| compound | symmetry | functional | result |
|---|---|---|---|
| RuMoIr2Si8 | P2/m | DFT-PBEsol | mean distance from Mo to its 8 nearest neighbours 2.492 Å; mean distance from Ir to its 8 nearest neighbours 2.483 Å |
| Mo3Co3W2 | C2, No. 5 | DFT-PBEsol | mean distance from Mo to its 8 nearest neighbours 2.641 Å; mean distance from Co to its 8 nearest neighbours 2.573 Å |